Task: estimate the r2SCAN+rVV10 result for GeS (space group P63mc, no. 186).
Answer: average on-site IFC (Ge) 116 N/m and average on-site IFC (S) 121 N/m

Q: What does r2SCAN give for MgGa2GeN4 (space group I-42m, no. 121)?
A: The formation energy is -0.67 eV atom⁻¹.